Simulation summary

Q: What does TM give for a (100) film of RhPt5 (about 10 Å thick)?
A: The calculated band gap is 0.00 eV.

Q: What does MACE-MPA-0 (machine-learned potential) give for monoclinic Co$_{2}$FeAlMn$_{4}$C$_{8}$ (C2)?
A: The transverse speed of sound in a polycrystal is 1.842 km/s and the elastic Debye temperature is 293.4 K.

Q: What does TPSSh give for a neutral Hg vacancy (site 3 of 4) in CdHg4Zn3S8 (P3m1) (48-atom cell) (remark: doubtful: the moment doesn't fit the electron count, so bands are partly filled on this k-mesh)?
A: The calculated widest gap near the Fermi level is 0.354 eV, the calculated gap between filled and empty levels is 0.000 eV, the net spin moment of the cell is 0.984 μB and the largest spin moment on one atom is 0.175 μB.

Q: What does PBEsol give for a gallium substitutional on aluminum ($\mathrm{Ga_{Al}}$) (4-fold site) in orthorhombic Al$_{2}$Ca$_{2}$O$_{5}$ (Fmmm) (sublattice concentration 1/8)?
A: The substitution energy is 2.69 eV.

Task: estimate the r²SCAN result for tetragonal RuNb$_{5}$ (P4/mmm).
Answer: formation energy -0.16 eV/atom

Task: estimate the PBEsol+DMFT result for the (110) surface of cubic AlFeMnV (F-43m) (4.0 Å thin film).
Answer: largest lasting moment of a d shell in the paramagnet 2.629 μB and largest instantaneous moment of a d shell 3.046 μB

Task: estimate the HSE06 result for a film, in (110) orientation, of Ni$_{3}$Sc$_{2}$Y (≈9 Å thick, Sc → Hf substitution at the outermost Sc sites).
Answer: calculated band gap 0.00 eV

Q: What does PBEsol give for triclinic Al$_{3}$Pd$_{7}$ (P-1)?
A: The density of states within about 0.4 eV of the Fermi level is 0.316 states/eV per atom.

Q: What does PBEsol give for the (001) surface of KAuI4 (P21/c) (13.5 Å film)?
A: The calculated band gap is 0.60 eV.

Task: estimate the PBEsol result for tetragonal NiCo$_{2}$Fe$_{3}$ (P4mm) (remark: without LO-TO splitting).
Answer: highest zone-center phonon 316 cm-1

Task: estimate the r²SCAN result for a tungsten substitutional on silver ($\mathrm{W_{Ag}}$) in cubic AgBC$_{4}$N$_{4}$ (P-43m) (sublattice concentration 1/4).
Answer: net spin moment of the cell 1 μB and largest spin moment on one atom 0.144 μB

Task: estimate the PET-MAD-S 1.6 (machine-learned potential) result for cubic PoSe$_{3}$ (Im-3m).
Answer: shear modulus (Hill average) 15.03 GPa, Young's modulus (Hill average) 41.92 GPa, highest zone-centre vibration of the computed cell 149.6 cm⁻¹, energy of mixing from Po and Se in the Pm-3m structure 7.279 meV/atom, Poisson's ratio (Hill average) 0.394 and longitudinal speed of sound in a polycrystal 3.479 km/s